Simulation summary

Task: estimate the GGA-PBEsol result for Ba2LaRu6Sb6 in Fmmm, #69 (remark: doubtful: it relaxed to a cell whose proportions differ from the given one's by over 8%).
Answer: electronic density of states near the Fermi level (within about 0.4 eV) 0.502 states/eV per atom and mixing energy relative to BaRu2Sb2 and LaRu2Sb2 in the I4/mmm structure 15.98 meV atom⁻¹

Task: estimate the GGA-PBEsol result for Ru replacing Ta (Ru_Ta) in double perovskite Sr2AlTaO6 (sublattice concentration 1/4).
Answer: calculated largest spacing between adjacent energy levels near the Fermi level 2.100 eV and calculated energy gap between occupied and unoccupied states 0.861 eV

Q: What does r²SCAN give for Hf2Nb2Ti3C7 in R-3m, #166?
A: The ΔE_f is -0.96 eV/atom.

Q: What does BLYP give for ScNbSi in P4/nmm, #129 (remark: doubtful: it includes the strain energy of another functional's geometry)?
A: The ΔE_f is -0.54 eV/atom.

Task: estimate the GGA-PBEsol result for S replacing Se (S_Se) in NpOSe in P4/nmm, #129 (sublattice concentration 1/8).
Answer: cell parameter a 3.806 Å, c 6.857 Å, ⟨d_NN⟩ (dopant site, 13-fold coordination) 3.102 Å and volumetric strain based on volume per atom -0.898 %

Task: estimate the r²SCAN result for the (010) surface of MoIr2 in Cmcm (14.3 Å film).
Answer: mean nearest-neighbor separation 2.704 Å, slab thickness between the outermost nuclei 12.66 Å and shortest interatomic distance 2.699 Å

Task: estimate the WC result for Ge replacing In (Ge_In) in a sheet of InSbO3 (sublattice concentration 1/6).
Answer: E_vac − E_CBM 3.07 eV

Q: What does PET-MAD-S 1.6 (machine-learned potential) give for TiTa2Ru4Al in R-3m, #166?
A: The elastic stiffness coefficient c44 is 93.87 GPa, the Poisson's ratio (Hill) is 0.288, the polycrystalline longitudinal elastic wave velocity v_l is 5.161 km/s, the polycrystalline transverse sound velocity is 2.814 km/s and the Debye temperature from elastic constants is 379.1 K.

Task: estimate the MACE-MPA-0+D3(BJ) (machine-learned potential) result for SnWMoS6 in Cm, #8.
Answer: lowest zone-center optical phonon frequency (negative if imaginary) 44.35 1/cm

Task: estimate the PET-OMat-S (machine-learned potential) result for Nb replacing Sc (Nb_Sc) in thortveitite (Sc2Si2O7) (sublattice concentration 1/6).
Answer: substitution energy 4.86 eV

Q: What does DFT-LDA give for ZnTa2O6 in C2 (remark: doubtful: it includes the strain energy of another functional's geometry)?
A: The ΔE_f is -2.84 eV/atom.

Task: estimate the GGA-PBEsol result for AgAl8 in I4/mmm.
Answer: lowest zone-center optical phonon frequency (negative if imaginary) 75.83 1/cm